Calculated properties

At the r²SCAN level, a La atom occupying a Sc lattice site in NaCl-type ScS (1 in every 16 substituted) shows a N(E) within ~0.4 eV of EF of 0.554 states/eV per atom.

At the r²SCAN level, a neutral Sc vacancy in tetragonal Sc2MoGa5 in #107 (32 atoms per supercell) shows a N(E) within ~0.4 eV of EF of 0.369 states/eV per atom.

According to GGA-PBEsol, a neutral native Zn interstitial in tetragonal Ca2Pt4ZnSn3 in #115 (30 atoms per supercell) has a N(E) within ~0.4 eV of EF of 0.463 states/eV per atom.

According to DFT-LDA, Ni substituting for Al in LaYAl2 in Fm-3m (1 in 16) has a N(E) within ~0.4 eV of EF of 0.590 states/eV per atom.